DFT results

formula & case & theory & remark & result \\
\hline
substitutional N on the O site in amorphous In-Zn-O (In:Zn = 1:1) & q = -1, nitride configuration, d(N–Zn) = 1.90 Å, d(N–In) = 2.12, 2.13, 2.13 Å & DFT (r2SCAN) & a learned potential made the glass & highest harmonic frequency from a partial Hessian of the defect atoms only 698 cm^-1; Bader partial charge on that nitrogen -1.54 e \\
a-Ga-Zn-O (cation ratio Ga:Zn = 5:1) & Zn atom (bonded to 5 O; to 4 O without the defect; 3.48 Å from the defect) at interstitial H (charge -1; as a hydroxyl; nearest metals Ga at 2.5 Å, Ga at 2.6 Å, Ga at 2.6 Å, Ga at 2.7 Å and Ga at 2.8 Å) & DFT (r2SCAN) & such values missed their lab check; a learned potential made the glass; metals trap two of the electrons, and in HSE06 such forms are almost never as stable as charge +1 & ⁶⁷Zn NQCC (C_Q) 15.0 MHz; electric-field-gradient (EFG) asymmetry η 0.22 \\